Pb3S2Br2 (C2/m), (001)-oriented surface, 7.6 Å film by DFT (PBEsol) -> surface energy γ 0.07 J/m2
CaAu3Zn3 (P63/m), (0001) surface, 8.4 Å film by DFT (PBEsol) -> surface energy γ 0.97 J/m2
RuB2 (Pmmn), (110) surface, 9.7 Å film by DFT-LDA (remark: doubtful: it includes the strain energy of another functional's geometry) -> surface energy γ 2.49 J/m2
Pt2IrNb3 (P4/mmm), (110)-oriented surface, 4.0 Å film by DFT (PBEsol) -> surface energy γ 2.74 J/m2
ZnAgPdBa (R3m), (11-20)-oriented surface, 11.2 Å film by MACE-MPA-0 (machine-learned potential) -> surface energy γ 0.60 J/m2
ordered Ga0.8Al0.2As0.8Sb0.2 (R3m), (11-20)-oriented surface, 4.1 Å film by hybrid DFT (HSE06) -> surface energy γ 0.49 J/m2
MoSi2-type Au2Al (I4/mmm), (101) surface, 12.4 Å film by HISS (remark: doubtful: it includes the strain energy of another functional's geometry) -> surface energy γ 1.29 J/m2
CaLa2Zn (Immm), (001) surface, 12.3 Å film by DFT (PBEsol) -> surface energy γ 1.10 J/m2
Sn2Rh4YCa (P-6m2), (11-20)-oriented surface, 8.9 Å film by DFT (PBEsol) -> surface energy γ 1.41 J/m2
ordered Ga0.6Al0.4Sb (C2), (100)-oriented surface, 14.5 Å film by DFT (PBEsol) -> surface energy γ 0.73 J/m2
Cu2NiMo (P4mm), (110)-oriented surface, 9.1 Å film by DFT (PBEsol) -> surface energy γ 2.46 J/m2
ZnCr4V5 (P4/mmm), (110)-oriented surface, 6.2 Å film by hybrid DFT (HSE06) (remark: doubtful: it includes the strain energy of another functional's geometry) -> surface energy γ 3.06 J/m2
MgSnSi2O6 (C2/c), (001) surface, 5.1 Å film by SevenNet-l3i5 (machine-learned potential) -> surface energy γ 0.56 J/m2
Ba2HfOS3 (Immm), (010) surface, 12.4 Å film by MACE-MPA-0 (machine-learned potential) -> surface energy γ 0.57 J/m2
ZnSiO3 (Pnc2), (010) surface, 10.8 Å film by optB88-vdW (remark: doubtful: it includes the strain energy of another functional's geometry) -> surface energy γ 1.39 J/m2
SnY2C (P6_3/mmc), (10-10)-oriented surface, 15.5 Å film by vdW-DF3-opt1 (remark: doubtful: it includes the strain energy of another functional's geometry) -> surface energy γ 1.50 J/m2
Zn2CdSTe2 (P3m1), (11-20)-oriented surface, 6.4 Å film by PBEsol+D3(BJ) (remark: doubtful: it includes the strain energy of another functional's geometry) -> surface energy γ 0.63 J/m2
ZnCs2Si (Cmcm), (010)-oriented surface, 11.6 Å film by DFT (r2SCAN) -> surface energy γ 0.39 J/m2
IrSc2O6 (P4_2/mnm), (001)-oriented surface, 4.7 Å film by DFT (PBEsol) -> surface energy γ 1.58 J/m2
Pd7V (I4/mmm), (100)-oriented surface, 5.8 Å film by DFT (PBEsol) -> surface energy γ 2.06 J/m2
PdBaSi3 (I4mm), (100)-oriented surface, 4.4 Å film by r2SCAN+SOC -> surface energy γ 0.81 J/m2
Ni3AgSn3 (Cm), (010) surface, 8.2 Å film by HISS (remark: doubtful: it includes the strain energy of another functional's geometry) -> surface energy γ 1.10 J/m2
Al2CuPd6 (Fmmm), (001)-oriented surface, 12.1 Å film by HSE03 (remark: doubtful: it includes the strain energy of another functional's geometry) -> surface energy γ 1.51 J/m2
Ca3W2N6 (I4/mmm), (101) surface, 3.8 Å film by DFT-LDA (remark: doubtful: it includes the strain energy of another functional's geometry) -> surface energy γ 1.27 J/m2